According to r²SCAN+rVV10, the etch step (*O)2SiF2 + H2O(g) → (*O)SiF2(OH) + *OH (H2O breaking the Si-O back bond) on silanol-terminated alpha-quartz SiO2 (0001) surface, 9.7 OH nm⁻², all geminal (surface unit cell of 1.44 nm²) (remark: not checked against measurements) has an adsorption energy E_ads prior to reaction, with negative values for exothermic adsorption of -0.73 eV and a reaction energy ΔE_r from the isolated reactants to the product of -0.35 eV.
At the r²SCAN+rVV10 with HSE06 band edges + a hydrogenic model with r²SCAN's band mass level, a Mg interstitial (Mg(i)) in wurtzite cadmium selenide (optimal growth conditions for doping, Mg at -1.49 eV on a chemical-potential scale where the pure element is 0) (remark: a lower state may be missing; not checked against measurements) shows a formation energy in the +1 charge state with the Fermi level at the valence band maximum of 0.42 eV and a formation energy in the 0 charge state with the Fermi level at the valence band maximum of 1.99 eV.
According to CCSD(T)//ωB97X-D3(BJ), gaseous Zn(NEt2) (name: (diethylamido)zinc) (remark: not checked against measurements; the ion is at best metastable) has an adiabatic ionisation energy of 7.23 eV.
At the one-shot HSE06 on r²SCAN+rVV10 orbitals and geometries level, a free-standing (001) film of 6 cation layers cut from polar orthorhombic (Pca21) Hf0.5Zr0.5O2 (polar axis c, Hf and Zr in alternate planes, with 1 × (O replaced by 2 Cl) on each face per 26 Å² cell, faces named by its polarization as cut) (remark: not checked against measurements) shows a bulk energy difference ΔE, parent phase minus monoclinic (P21/c) phase of 66.7 meV per cation.
At the harmonic transition-state theory on rev-vdW-DF2 level, the reaction CH3CH2CHC* → CH3CHCHC* + H* on Ni/Si-terminated NiSi(111) (remark: this method missed its lab check on barriers) shows a log₁₀ of the forward rate constant k_f (s⁻¹) at 200 °C of 1.8, a log₁₀ of the forward rate constant k_f (s⁻¹) at 300 °C of 3.8, a log₁₀ of the forward rate constant k_f (s⁻¹) at 400 °C of 5.2 and a common logarithm of the rate constant of the back reaction in s⁻¹ per site, at 300 °C and unit coverages of 3.4.
According to r²SCAN+rVV10, adsorption system of CH4 on hydroxylated Al2O3(0001) (α phase), 15.3 bridging OH nm^-2 (adsorbed as the whole molecule, 0.73 per square nanometre) has a Bader charge on the adsorbate (net, positive for electron loss) of 0.00 e and a VL shift upon adsorption of 0.02 eV.
At the r²SCAN+rVV10 level, the reaction B-C + HF → B-F + H-C of one molecule with one B-C bond in amorphous SiBCN with 8% H (modelled as Si28B24N54C8H10) (at one 1.55 Å bond picked for a low transition state, with the attacked B bonded to 2 N and 1 C, and the leaving C to 3 B and 1 Si at angles of 93°, 99° and 105° to the bond) (remark: this method missed its lab check on reaction energies; the glass is a bond-switching model; this glass's gap and easiest reactions may be those of defects) shows a ΔG_rxn (25 °C, each gas at 1 bar) of -0.12 eV, a ΔG_rxn (400 °C, each gas at 1 bar) of 0.47 eV and a ΔG_rxn (900 °C, each gas at 1 bar) of 1.23 eV.
According to PBE0-D3(BJ) on r²SCAN+rVV10 geometries, one H2O molecule in SiOCN (amorphous, 11 at% H, model formula Si40O40N18C10H14) (most favorable site in one cell, center to nearest glass atom 1.97 Å before insertion, shortest contact after insertion 1.88 Å for H–O) (remark: not checked against measurements; the glass is a bond-switching model; for the intact gas, which may also react with the glass) has a solution energy E_sol (gas-phase reference, negative = bound) of -0.77 eV.
At the r2SCAN meta-GGA level, lithium tantalate (R3c, no. 161) (LiNbO3-type phase, under pure shear stress on (0001) along [1-100]) shows a τ_true(γ = 1.4%) of 1.35 GPa, a τ_true(γ = 3.5%) of 3.25 GPa, a τ_true(γ = 7%) of 5.90 GPa, a τ_true(γ = 10.5%) of 7.80 GPa, a τ_true(γ = 12.2%) of 8.31 GPa and a τ_true(γ = 14%) of 8.54 GPa.
According to CCSD(T)//PBE0-D3(BJ), the gas-phase reaction IrCl3 + NH3 → IrCl2(NH2) + HCl (remark: not checked against measurements; the program warned about an electronic state) has a molar enthalpy of reaction, Δ_rH_m, at 298 K of -38.9 kJ/mol.
At the ωB97M-V//PBE0-D3(BJ) level, the gas-phase reaction cyclo[CH2CH2CH2CH2CH2CH2CHCH] → cyclo[CH2CH2CH2CHCHCH2CHCH] + H2 (remark: not checked against measurements) shows a 298 K enthalpy of reaction of 112.0 kJ/mol.
At the r²SCAN ΔSCF level, a H interstitial (H(i)) in zinc-blende gallium phosphide (F-43m, no. 216) (charge -1, atom: Ga with 1 H at 1.73 Å and 4 P at 2.35 to 2.68 Å, 1.7 Å from the defect) (remark: such values missed their lab check, which had only other elements) shows a Ga 2p BE shift vs. pristine crystal of -0.80 eV, an initial-state contribution to the Ga 2p core-level shift relative to the perfect crystal of -0.79 eV and a screening contribution to the Ga 2p binding-energy shift with respect to the pristine crystal of -0.01 eV.
According to r²SCAN ΔSCF, a missing N atom neighboring B on the Al site (v(N)–B(Al)) in w-aluminum nitride (charge +1, atom: Al with 3 N at 1.88 to 1.90 Å, 1.9 Å from the defect) (remark: such values missed their lab check, which had only other elements) has an Al 2p BE shift vs. pristine crystal of 0.35 eV, an initial-state contribution to the Al 2p core-level shift relative to the perfect crystal of 0.79 eV and a screening contribution to the Al 2p binding-energy shift with respect to the pristine crystal of -0.44 eV.
According to GGA-PBEsol, the band of the Hf-O stretch of OH bonded to Hf (mixed with the motion of the slab's own bonds; one mode per cell) at the reacting site before the step O-H* + HfBr4 → O-HfBr3* + HBr on hydroxylated (-111) surface of monoclinic HfO2 with 2.3 terminal OH/nm² and 2.3 bridging OH/nm² (1.3 nm² supercell) (remark: not checked against measurements; less sure, as it couples to atoms that were held) has an integrated IR absorption intensity per cell, polarised along the surface normal of 10 km/mol.
According to r²SCAN with spin–orbit coupling, YCoSi2 (Cmcm) (r2SCAN structure, axes c < a < b) has a (ρ₀λ)_a, constant mean free path of 11.3 ×10⁻¹⁶ Ω m², a (ρ₀λ)_b, constant mean free path of 33.5 ×10⁻¹⁶ Ω m², a ρ₀λ product along c (constant mean free path approximation) of 8.69 ×10⁻¹⁶ Ω m² and a resistivity times electron mean free path (same λ for all states, from the directional mean of the conductivity) of 12.8 ×10⁻¹⁶ Ω m².
At the DD-RSH-CAM level, Pd on the Sn site (Pd(Sn)) in rutile tin dioxide (P42/mnm, no. 136) shows a photoluminescence linewidth at room temperature for recombination of a conduction-band electron with the defect in charge state +1 of 0.64 eV.
At the r2SCAN meta-GGA level, Sc-substituted wurtzite AlN (25% cation-site substitution) ((0001) film, -3% biaxial strain, one Al36Sc12N48 SQS) (remark: the same calculation in r2SCAN+rVV10 missed its lab check) shows an ordinary component of the high-frequency dielectric tensor, E ⊥ c of 4.75 and a high-frequency dielectric constant parallel to the c axis of 4.95.
At the HSE06 hybrid DFT level, substitutional Te (Te(Si)) in c-silicon (charge +1, spin 1/2, about Td symmetry, nucleus: Si with 4 Si at 2.36 Å, 4.49 Å from the atom with the most spin, mean of 6 alike) (remark: probably depends on the cell's size; sensitive to the k-mesh) shows a Voronoi atomic spin population ρ of 0.001 electrons and a s-orbital spin population in the atom's PAW sphere of 0.002 electrons.
According to r2SCAN meta-GGA, the 96 O atoms in InGaZnO4 in a low-density amorphous state at 5.24 g/cm³ (no defects, quench #4) (remark: not checked against measurements; a learned potential made the glass) has an initial-state O 1s BE shift vs. the overall O mean, averaged over the 15 atoms with 2 Ga and 1 Zn nearest neighbors of 0.04 eV, an initial-state O 1s BE shift vs. the overall O mean, averaged over the 3 atoms with 1 Ga and 2 Zn nearest neighbors of -0.10 eV, an initial-state O 1s BE shift vs. the overall O mean, averaged over the 3 atoms with 1 Ga and 3 Zn nearest neighbors of 0.20 eV, an initial-state O 1s BE shift vs. the overall O mean, averaged over the 16 atoms with 2 In and 1 Ga nearest neighbors of -0.14 eV, a mean O 1s core-level binding-energy shift for the 5 sites with 2 In, 1 Ga and 1 Zn nearest neighbors (initial state, relative to the mean of all O sites) of 0.16 eV and an initial-state O 1s BE shift vs. the overall O mean, averaged over the 5 atoms with 2 In and 1 Zn nearest neighbors of -0.09 eV.
According to scalar-relativistic r²SCAN, the Pd + In system (two neutral atoms in free space) (lowest-lying state found, unrestricted orbitals) has a ⟨S²⟩ at 1.4 Å of 0.76, a ⟨S²⟩ at 1.5 Å of 0.76, a ⟨S²⟩ at 1.6 Å of 0.76, a ⟨S²⟩ at 1.8 Å of 0.76, a ⟨S²⟩ at 2 Å of 0.76 and a ⟨S²⟩ at 2.2 Å of 0.76.
At the r2SCAN meta-GGA level, nickel monoaluminide (Pm-3m, no. 221) (under uniaxial compression along [111], all other stress components relaxed) (remark: past the first instability in r2SCAN) shows a Ni-Al bond length (most elongated or least shortened bond) under a compressive strain of 24% of 2.539 Å, a Ni-Al bond length (most elongated or least shortened bond) under a compressive strain of 26% of 2.550 Å, a Ni-Al bond length (most elongated or least shortened bond) under a compressive strain of 28% of 2.564 Å and a Ni-Al bond length (most elongated or least shortened bond) under a compressive strain of 30% of 2.576 Å.
At the ωB97X-D3(BJ) level, the reactant complex of the gas-phase reaction Ru(C2H5)Cp(CO) + Si(OH)2(OSiH3)2 → RuH(OSi(OH)(OSiH3)2)(C2H5)Cp(CO) (singlet; second reactant: a molecular model of a geminal silanol; surface modeled: silica) shows an entropy relative to the separated reactants at 298 K and 1 bar of -201.4 J/(mol K) and a net charge of the first reactant fragment from Hirshfeld population analysis of 0.14 e.
At the r2SCAN meta-GGA level, W on Ga's site in beta-Ga2O3 (C2/m) (charge +3, on the Ga site with 6 O at 1.94 to 2.07 Å, atom: O with 1 W at 1.94 Å and 3 Ga at 1.95 to 2.26 Å, 1.9 Å from the defect) shows a QTAIM atomic charge of O in the ground state of -1.24 e and an O Bader charge variation ΔQ with respect to the perfect lattice of 0.07 e.
At the r²SCAN+rVV10 level, the reaction Si-CH3 + H2O → Si-OH + CH4 of one molecule with one Si-CH3 bond in porous carbon-doped oxide (SiCOH) with a methyl-to-silicon ratio of 2:3 (Si27C18O45H54 supercell) (saddle-point configuration for scission of one 1.84 Å bond selected as typical, 3 O and 1 C on the attacked Si, 3 H and 1 Si on the outgoing C, whose other bonds start at 111°, 111° and 112° to it) (remark: the glass is a bond-switching model) shows a net charge on the attacked Si by Bader partitioning of 3.20 e, a q_Bader(leaving C) of -0.64 e, a Bader charge on the O atom of the molecule of -1.37 e and a net Bader charge on the transferring H of 0.48 e.
At the r2SCAN meta-GGA level, C trapped at a vacancy of Pt in platinum dialuminide (Fm-3m, no. 225) (C–Al coordination number 8, E_f(V_Pt) included, reference states: diamond and elemental Pt) (remark: not checked against measurements) shows a dissolution energy neglecting zero-point vibrations of 3.87 eV.
According to r2SCAN meta-GGA, Au on the Si site (Au(Si)) in beta-silicon nitride (spin magnetic moments of 1 and 0 μB in charge states -2 and -3, respectively) has a generalized coordinate change ΔQ, charge states -2/-3 of 5.51 amu^½ Å and a largest shift in atomic position between the relaxed -2 and -3 charge states of 0.39 Å.
At the transition-state theory on ωB97M-V//r²SCAN+rVV10 level, the reaction Ge-H* + BuSH → Ge-SBu* + H2 (BuSH = butanethiol) on Ge(100)-(2×1):H with one H per dimer atom (at a gas pressure of 10 Pa, in a 1.28 nm² simulation cell) (remark: r2SCAN+rVV10 missed its lab check on sticking probabilities) shows a log10(r_net / s⁻¹) per site at 150 °C, competing reactions neglected of -20.3, a log10(r_net / s⁻¹) per site at 250 °C, competing reactions neglected of -16.5, a log10(r_net / s⁻¹) per site at 350 °C, competing reactions neglected of -13.8 and a log10(r_net / s⁻¹) per site at 450 °C, competing reactions neglected of -11.9.
At the r²SCAN+rVV10//rev-vdW-DF2 level, Al(CH3)I2* dissociation to Al(CH3)I* + I* at the (110) surface of molybdenum (remark: the same calculation in rev-vdW-DF2 missed its lab check; the path may not begin at the reactant's pose) shows an apparent activation energy relative to the gas-phase reactant of -1.00 eV.
According to r2SCAN meta-GGA, an O atom (bonded to 3 In; 3.40 Å from the defect) at interstitial H (charge -1; as a hydroxyl; nearest metals Ga at 2.5 Å, Ga at 2.6 Å, In at 2.7 Å, In at 2.7 Å and In at 2.8 Å) in amorphous multicomponent oxide with In, Ga and Zn cations in a mole ratio of 2:1:1 (remark: such values missed their lab check; a learned potential made the glass; metals trap two of the electrons, and in HSE06 such forms are almost never as stable as charge +1; includes a lasting rearrangement of the glass; the sign means little, as η is near 1) has a C_Q (e²qQ/h) of ¹⁷O of -3.16 MHz and an asymmetry parameter η of the electric field gradient tensor of 0.93.
According to rev-vdW-DF2//r²SCAN+rVV10, MoO2Cl2 adsorbed on a full inhibitor layer of acetylacetone (enol) (bound by Hacac + OH* → C5H7O2* + H2O; 3.0 per nm²), less one molecule per cell, on hydroxylated monoclinic ZrO2(-111), with 4.5 bridging OH per nm² (1.33 nm² cell) (remark: not checked against measurements; the reference layer relaxed to a lower form) has an adsorption energy of the intact molecule, negative when bound of -1.08 eV.
According to HSE06-D3(BJ)//r²SCAN+rVV10, the reaction Ti* + 4 F* + 4 HCl(g) → Ti vacancy + TiCl4(g) + 4 HF(g) at a top Ti atom (originally bonded to 4 O and 2 F) on fluorinated anatase TiO2(101) (10.3 F nm⁻²) (surface unit cell of 1.16 nm²) (remark: r2SCAN+rVV10 missed its lab check on which materials etch) has an overall reaction energy per atom removed of 4.29 eV.
According to rev-vdW-DF2, the Ti5Si3(0001) slab with one Al atom substituted at the Ti site 1.1 Å below its Si/Ti-terminated surface (remark: this method missed its lab check on pure metals; reference state: not fully relaxed) has a solute segregation energy (zero at the corresponding site 3.8 Å deep, negative where this site is more stable) of 0.00 eV.